Task: estimate the vdW-DF3-opt1 result for an Ag-for-Rh substitution in PtRhGe$_{2}$ in Pmn2$_{1}$, No. 31 (site fraction 1/8) (remark: doubtful: it includes the strain energy of another functional's geometry).
Answer: energy of substitution 1.65 eV

Task: estimate the DFT (PBEsol) result for the neutral Sr vacancy (next to 6 Pd and 2 Si) in Pd$_{3}$Sr$_{3}$Si in P$\bar{1}$, No. 2 (cell size N$_{atoms}$ = 28).
Answer: density of states N(E) averaged over approximately E$_{F}$ ± 0.4 eV 0.462 states/eV per atom